- orthorhombic HfO2 (space group P2_12_12): DFT-r2SCAN calculated min. direct gap 4.73 eV, calculated band-gap energy (incl. SOC) 4.73 eV [lab value: HfO2 (phase not stated): smallest direct gap = 5.9 eV, band gap = 5.55 eV]
- tetragonal Cu2ZnInSe4 (space group I-42m): DFT-r2SCAN ΔHf -0.5 eV atom⁻¹
- monoclinic KZnSbSe3 (space group P2_1/m), 121Sb nuclear gamma resonance (NGR) spectrum: r²SCAN+rVV10 Sb IS vs. InSb -7.25 mm/s, e²qQ for Sb 5.97 mm/s, main component Vzz of the EFG tensor at Sb -13.6 ×10²¹ V/m², quadrupole asymmetry parameter for antimony 0.11
- cubic Cs2WBr6 (space group Fm-3m): DFT-HSE06 calculated min. direct gap 1.36 eV
- orthorhombic LaMnSi2 (space group Pnma): DFT-r2SCAN Mn–Si nearest-neighbor distance 2.44 Å, dNN(Si–Si) 2.46 Å, La–Si nearest-neighbor distance 3.10 Å
- rhombohedral BaZn2Ga (space group R-3m): DFT-r2SCAN main component Vzz of the EFG tensor at Ba -7.94 ×10²¹ V/m², quadrupole asymmetry parameter for barium 0.00, abs(CQ) for Ba 45.3 MHz, frequency of the uppermost Ba NQR line 22.7 MHz, main component Vzz of the EFG tensor at Zn 4.75 ×10²¹ V/m², quadrupole asymmetry parameter for zinc 0.00
- tetragonal GdLuV2O8 (space group I-4m2): DFT-r2SCAN distance to the convex hull 6 meV/atom, atomization energy per atom 6.61 eV atom⁻¹, crystallographic density Dx 5.87 g/cc
- cubic Sr2NiTeO6 (space group Fm-3m): r²SCAN+U electron effective mass m* 0.34 m₀